{"formula": "SmFe2H6", "sg": "P6/mmm", "xc": "r2SCAN meta-GGA", "remark": "4f moments left out", "magnetization M [μ_B/atom]": 0.00}
{"formula": "CaRu2Ga2B", "sg": "P4/mmm", "xc": "r2SCAN meta-GGA", "magnetization M [μ_B/atom]": 0.00}
{"formula": "TaNbO4", "sg": "I41", "xc": "r2SCAN meta-GGA", "magnetization M [μ_B/atom]": 0.00}
{"formula": "Mn4SnSb3", "sg": "P-6m2", "xc": "r2SCAN meta-GGA", "magnetization M [μ_B/atom]": 1.81}
{"formula": "In4SeS5", "sg": "Imma", "xc": "r2SCANh", "magnetization M [μ_B/atom]": 0.00}
{"formula": "Li2GeTe3", "sg": "Cc", "xc": "r2SCAN meta-GGA", "magnetization M [μ_B/atom]": 0.00}
{"formula": "Sc4Ni3Sn4", "sg": "R3", "xc": "r2SCAN meta-GGA", "magnetization M [μ_B/atom]": 0.00}
{"formula": "AgCoF6", "sg": "P-1", "xc": "r2SCAN+U", "magnetization M [μ_B/atom]": 0.00}
{"formula": "Zr8Co2N", "sg": "C2/m", "xc": "r2SCAN meta-GGA", "magnetization M [μ_B/atom]": 0.00}
{"formula": "GdGaO3", "sg": "Pnma", "xc": "HSE06 hybrid DFT", "magnetization M [μ_B/atom]": 0.00}
{"formula": "BaCoF6", "sg": "R-3m", "xc": "r2SCAN+U", "magnetization M [μ_B/atom]": 0.00}
{"formula": "Pb4Ti2Sb2O13", "sg": "P1", "xc": "r2SCAN+rVV10", "magnetization M [μ_B/atom]": 0.00}
{"formula": "AgCuCdSiS4", "sg": "I-4", "xc": "r2SCAN meta-GGA", "magnetization M [μ_B/atom]": 0.00}
{"formula": "LaScGe", "sg": "I4/mmm", "xc": "DFT (PBEsol)", "magnetization M [μ_B/atom]": 0.00}
{"formula": "Y2Ir", "sg": "Pnma", "xc": "r2SCAN meta-GGA", "magnetization M [μ_B/atom]": 0.00}
{"formula": "chondrodite Mg5Si2O8F2", "xc": "r2SCAN meta-GGA", "magnetization M [μ_B/atom]": 0.00}
{"formula": "double perovskite barium nickel tungstate", "xc": "r2SCAN+U", "magnetization M [μ_B/atom]": 0.00}
{"formula": "La4CS3", "sg": "P2/c", "xc": "r2SCAN+rVV10", "magnetization M [μ_B/atom]": 0.00}
{"formula": "CaLaCr2O6", "sg": "Pmn21", "xc": "r2SCAN+rVV10", "magnetization M [μ_B/atom]": 0.00}
{"formula": "Hf2ZrNi4Si4", "sg": "Immm", "xc": "r2SCAN meta-GGA", "magnetization M [μ_B/atom]": 0.00}
{"formula": "RbNaZrS3", "sg": "C2/c", "xc": "r2SCAN+rVV10", "magnetization M [μ_B/atom]": 0.00}
{"formula": "corundum-type indium(III) oxide", "sg": "R-3c", "xc": "r2SCAN meta-GGA", "magnetization M [μ_B/atom]": 0.00}
{"formula": "Ca3Sn", "sg": "Pm-3m", "xc": "r2SCAN meta-GGA", "magnetization M [μ_B/atom]": 0.00}
{"formula": "chalcopyrite-type BeSiP2", "xc": "r2SCAN+rVV10", "magnetization M [μ_B/atom]": 0.00}
{"formula": "huntite-type lanthanum iron borate", "xc": "r2SCAN+U", "magnetization M [μ_B/atom]": 0.00}
{"formula": "Ti5FeSb2", "sg": "I4/mcm", "xc": "r2SCAN meta-GGA", "remark": "the magnetic order is undecided", "magnetization M [μ_B/atom]": 0.31}
{"formula": "CaMgPd", "sg": "Pnma", "xc": "r2SCAN+rVV10", "magnetization M [μ_B/atom]": 0.00}
{"formula": "Ga2GeO5", "sg": "Cmcm", "xc": "r2SCAN meta-GGA", "magnetization M [μ_B/atom]": 0.00}
{"formula": "Ba3In2O5Cl2", "sg": "I4/mmm", "xc": "r2SCAN meta-GGA", "magnetization M [μ_B/atom]": 0.00}
{"formula": "Sr3MgO4", "sg": "Amm2", "xc": "r2SCAN meta-GGA", "magnetization M [μ_B/atom]": 0.00}
{"formula": "Sr5Cu2O8", "sg": "I4/mmm", "xc": "r2SCAN meta-GGA", "magnetization M [μ_B/atom]": 0.00}
{"formula": "chromium monosilicide (CrSi)", "sg": "P213", "xc": "r2SCAN meta-GGA", "remark": "the magnetic order is undecided", "magnetization M [μ_B/atom]": 0.30}